First-principles data

Formula, Space group, Functional, Density of states within about 0.4 eV of the Fermi level [states/eV per atom], Energy relative to the Amm2 order [meV/atom]
Sr₃Pd₃Ga₂Sn, No. 46, DFT-PBEsol, 0.497, -0.945